Calculated properties

DFT-PBEsol gives Mg2PdZn [P4/mmm] (-3% uniaxial strain along [110], other dimensions held) a mean NN distance of 2.690 Å, a minimum first-shell coordination distance d_min of Zn of 2.757 Å and a maximum distance from Zn to its first-shell neighbors of 3.167 Å.
DFT (r2SCAN) predicts that HfO₈TiZr₂ [I4̄2m] (uniaxial [001] strain of +1.5%, laterally clamped) has a mean NN distance of 1.982 Å, a minimum first-shell coordination distance d_min of Ti of 1.858 Å and a maximum distance from Ti to its first-shell neighbors of 1.858 Å.
DFT-PBEsol gives LaO [Fm3̄m] (lattice fixed to that of SmO) a mean NN distance of 2.472 Å and an average distance from the La site to its 6 nearest neighbors of 2.472 Å.
DFT (r2SCAN) predicts that Ca₂CdH₆ [I4/mmm] (lattice fixed to that of Ca₂HgH₆) has a mean NN distance of 2.080 Å and an average distance from the Cd site to its 6 nearest neighbors of 1.958 Å.
DFT (r2SCAN) gives Mo₂NbTi [Imm2] (uniaxial [100] strain of +1.6%, laterally clamped) a mean NN distance of 2.723 Å, a minimum first-shell coordination distance d_min of Ti of 2.755 Å and a maximum distance from Ti to its first-shell neighbors of 3.239 Å.
DFT-PBE gives tetragonal O₂Zr (+3% equibiaxial strain in (110), other strain components zero) a mean NN distance of 2.083 Å, a minimum first-shell coordination distance d_min of Zr of 2.083 Å and a maximum distance from Zr to its first-shell neighbors of 2.083 Å.
DFT (r2SCAN) gives ordered Zr₀.₂₅Ti₀.₇₅Si [Cmc2₁] (+3% equibiaxial strain in (100), other strain components zero) a mean NN distance of 2.539 Å, a minimum first-shell coordination distance d_min of Zr of 2.696 Å and a maximum distance from Zr to its first-shell neighbors of 2.933 Å.
DFT-PBE gives a two-dimensional crystal of Ge₂PtS₃Se₃ (in-plane εxx = εyy = +2%) a mean NN distance of 2.466 Å, a z_max − z_min of the atomic positions of 3.035 Å, a minimum first-shell coordination distance d_min of Ge of 2.432 Å and a maximum distance from Ge to its first-shell neighbors of 2.601 Å.